Simulation summary

| Crystal | Symmetry | Case | Method | Computed minimum direct energy gap [eV] |
|---|---|---|---|---|
| BaCaTi2O6 | Imm2 | +1% biaxial strain in the (100) plane | PBEsol | 2.298 |
| SnSiO4 | No. 150 | - | HSE06@PBE | 4.138 |
| BeBrCl | No. 46 | +2% axial strain along [001] at fixed cross-section | HSE06@PBE | 7.031 |
| Pb2ZrTiO6 | Imm2 | - | PBE | 2.786 |